Calculated properties

[r2SCAN] alpha-quartz SiO2 in P3221, interstitial H, net spin 0 μB at charge +1 and 1 μB at charge 0 (remark: one charge is never the lowest (negative U)): mass-weighted structural difference ΔQ = (Σ mi ΔR_i²)^½ between charge states +1 and 0 = 4.24 amu^½ Å, largest atomic displacement between the +1 and 0 charge states = 1.51 angstrom